AlICl₂ (#12) | r2SCAN+rVV10 | incompressibility: 7 GPa
C₆H₂F₄ (tetrafluorobenzene) (#14) | r2SCAN+D4 | incompressibility: 10 GPa
Pb2IClF2 (P4mm) | r2SCAN+rVV10 | incompressibility: 43 GPa
Cu₂BiKS₃ (#2) | DFT (r2SCAN) | incompressibility: 34 GPa
MoYB₃ (#11) | DFT (r2SCAN) | incompressibility: 204 GPa
SbAs₃Se₆ (#11) | r2SCAN+rVV10 | incompressibility: 27 GPa
CoFe₄Th (#187) | DFT (r2SCAN) | incompressibility: 136 GPa
1T-palladium diselenide (#164) | DFT (r2SCAN) | incompressibility: 49 GPa
scheelite-type calcium molybdenum oxide | DFT (r2SCAN) | incompressibility: 85 GPa; vs experiment: bulk modulus = 80.5 GPa (single crystal, 298 K, Reuss value from single-crystal elastic constants)
Ge₅Te₆ (#12) | DFT (r2SCAN) | incompressibility: 35 GPa
Al₄Ti₂C₅ (#166) | DFT (r2SCAN) | incompressibility: 200 GPa
KNa8Ag4 (I4/mmm) | DFT (r2SCAN) | incompressibility: 18 GPa
K₂GeSe₃ (#2) | DFT (r2SCAN) | incompressibility: 15 GPa
GaHg₂AgS₄ (#121) | r2SCAN+rVV10 | incompressibility: 66 GPa
Ti₃MgLa₂Ca₂O₁₂ (#2) | r2SCAN+rVV10 | incompressibility: 180 GPa
GaNiY₂Si₅ (#38) | DFT (r2SCAN) | incompressibility: 95 GPa
Pd₃Re (#187) | r2SCAN+rVV10 | incompressibility: 238 GPa
MgGeN₂ (magnesium germanium nitride) (#122) | r2SCAN+rVV10 | incompressibility: 166 GPa
Zr4InC2 (Cmcm) | DFT (r2SCAN) | incompressibility: 151 GPa
Pd₄Ni₃ (#166) | DFT (r2SCAN) | incompressibility: 182 GPa
CuMg₂Ca₂As₃ (#194) | r2SCAN+rVV10 | incompressibility: 62 GPa
Cu2NiO3 (Pmmn) | DFT (r2SCAN) | incompressibility: 130 GPa
AuAg₂Hf₂ (#63) | DFT (r2SCAN) | incompressibility: 136 GPa
MoTl₂NaF₆ (#225) | r2SCAN+U | incompressibility: 50 GPa